{"compound": "Pd", "space_group": "Fm-3m", "system": "under uniaxial tension along [110], all other stress components relaxed", "method": "r²SCAN", "remark": "a lower, probably false magnetic state was set aside; run without spin, though a magnetic state lies lower at the highest stress", "shortest interatomic distance d(Pd–Pd) at the highest stress for pairs that were neighbours before straining [Å]": 2.72, "max. Pd-Pd interatomic distance at max. stress (zero-strain neighbor list) [Å]": 3.04}
{"compound": "cementite-type Pd3P", "method": "rev-vdW-DF2", "minimum Pd-Pd distance [Å]": 2.814, "minimum P-Pd distance [Å]": 2.318}